Crystal & Symmetry & System & Functional & Result & measured \\
\hline
Mn$_{3}$SnN & Pm$\bar{3}$m & - & GGA-PBEsol & density of states within about 0.2 eV of the Fermi level 0.845 states/eV per atom; spin polarisation near the Fermi level -25.12 %; largest spin moment on one atom 0.796 μB & Mn3SnN (T1 tetragonal (c/a > 1)): ordered moment = 3.5 μB (for Mn, Mn(III) site, approximate, preliminary data, neutron diffraction) \\
PbSn & P4/mmm & - & WC & density of states within about 0.2 eV of the Fermi level 0.585 states/eV per atom; mean Fermi velocity 12.07 10⁵ m/s & - \\
layered LiNiO2 & R-3m & +3.6% biaxial strain in the (0001) plane & GGA-PBE & density of states within about 0.2 eV of the Fermi level 0.564 states/eV per atom; mean Fermi velocity 1.537 10⁵ m/s; spin polarisation near the Fermi level 99.99 %; largest spin moment on one atom 0.787 μB; energy relative to the unstrained cell 21.43 meV/atom; mean in-plane stress, positive in tension 10.59 GPa & - \\
SnReS3Se & P3m1 & - & r2SCAN+D3(BJ) & density of states within about 0.2 eV of the Fermi level 0.363 states/eV per atom & - \\
CaMnFeBi$_{2}$ & I$\bar{4}$m2 & - & GGA-PBEsol & density of states within about 0.2 eV of the Fermi level 0.759 states/eV per atom; spin polarisation near the Fermi level 18.59 %; largest spin moment on one atom 2.929 μB & - \\
MgMnBi & F$\bar{4}$3m & - & r²SCAN & density of states within about 0.2 eV of the Fermi level 0.385 states/eV per atom; mean Fermi velocity 4.310 10⁵ m/s; spin polarisation near the Fermi level -46.94 %; largest spin moment on one atom 4.012 μB & - \\
Si7C & P-43m & +3% uniaxial strain along [001] & GGA-PBEsol & density of states within about 0.2 eV of the Fermi level 0.066 states/eV per atom & - \\
WTiO4 & Cmmm & -0.5% uniaxial strain along [001] & GGA-PBEsol & density of states within about 0.2 eV of the Fermi level 0.583 states/eV per atom; energy relative to the unstrained cell 0.283 meV/atom; uniaxial stress, positive in tension -1.511 GPa & - \\